Simulation summary

1. monoclinic HgV (P2₁/m): GGA-PBEsol avg. NN distance at the Hg site (12 neighbors) 3.015 Å